Simulation summary

1. Y5SiBi2 [Pnma]: r2SCAN+rVV10 site-resolved magnetic moment (Si) -0.04 Bohr magnetons
2. Cs2KFe(CN)6 [P21/c]: DFT (r2SCAN) site-resolved magnetic moment (Fe) 0.88 Bohr magnetons
3. RbFePdF6 [P312]: r2SCAN+U site-resolved magnetic moment (Fe) 4.09 Bohr magnetons, site-resolved magnetic moment (Pd) -1.42 Bohr magnetons
4. Rb3Y3PuSe8 [R-3m]: r2SCAN+rVV10 site-resolved magnetic moment (Pu) 4.19 Bohr magnetons
5. NbFe5 [F-43m]: DFT (r2SCAN) site-resolved magnetic moment (Nb) -0.81 Bohr magnetons
6. TiNi15Zn4 [P4/mmm]: DFT (r2SCAN) site-resolved magnetic moment (Ti) -0.16 Bohr magnetons
7. Ni2RhPt8 [P-1]: DFT (r2SCAN) site-resolved magnetic moment (Ni) 1.14 Bohr magnetons, site-resolved magnetic moment (Rh) 0.86 Bohr magnetons
8. Na4In3RuO8 [R-3m]: DFT (r2SCAN) site-resolved magnetic moment (Ru) 0.68 Bohr magnetons
9. CsUCl4 [C2/c]: r2SCAN+U site-resolved magnetic moment (U) 2.63 Bohr magnetons
10. Na4CrO4 [P-1]: r2SCAN+U site-resolved magnetic moment (Cr) 1.51 Bohr magnetons
11. CuZn2Cl6 [C2/c]: r2SCAN+U+rVV10 site-resolved magnetic moment (Cu) 0.61 Bohr magnetons
12. FePd9Sb2 [P4/mmm]: DFT (r2SCAN) site-resolved magnetic moment (Fe) 3.63 Bohr magnetons
13. YNi9Zn2 [R-3m]: DFT (r2SCAN) site-resolved magnetic moment (Y) -0.05 Bohr magnetons
14. NbCoRuSn [F-43m]: DFT (r2SCAN) site-resolved magnetic moment (Nb) 0.12 Bohr magnetons, site-resolved magnetic moment (Co) 1.69 Bohr magnetons, site-resolved magnetic moment (Ru) 0.26 Bohr magnetons
15. Mn5GeSi2 [Amm2]: DFT (r2SCAN) site-resolved magnetic moment (Ge) -0.16 Bohr magnetons
16. LaCeSbBr2 [P3m1]: r2SCAN+rVV10 site-resolved magnetic moment (Ce) 1.11 Bohr magnetons